crystal, symmetry, system, theory, work function Φ [eV]
Sc6Ga2CO, P4/mmm, "(001) slab, top layer ScGa, then Sc2C", r2SCAN, 3.3
Hf6N5, C2/m, "(001) slab, top layer 3 Hf, then 3 N", r2SCAN, 4.6
BiInSe2, C2/m, "(001) slab, top layer Se, then In", r2SCAN+rVV10, 6.3
Zr5Al3C, P6_3/mcm, "(10-11) slab, top layer half a plane of ZrAl, then Zr", r2SCAN, 3.4